Computed values

| Formula | Space group | Case | Theory | Remark | Result |
|---|---|---|---|---|---|
| W2AlC | P63/mmc | -1.5% (10-10) biaxial strain | PET-MAD-S 1.6 (machine-learned potential) | - | cell volume per atom 13 A^3/atom |
| Mo3Rh | Pm-3n | - | PET-OMAD-S (machine-learned potential) | without LO-TO splitting | maximum zone-center phonon frequency (no LO-TO splitting) 254 1/cm |
| KAcTe2 | P63/mmc | - | PBEsol | without LO-TO splitting | maximum zone-center phonon frequency (no LO-TO splitting) 142 1/cm |
| C15 NbCo2 | - | uniaxial strain ∥ [111]: +2% | HSE06 | - | softest optical mode frequency at q = 0 (negative if unstable) -108.5 1/cm |